First-principles data

Formula; Space group; Case; Theory; Static relative permittivity
ZrZnF6; R-3; -; DFT-PBEsol; 7
ZnTiF6; Fm-3m; +3% biaxial strain in the (001) plane; DFT-PBEsol; 14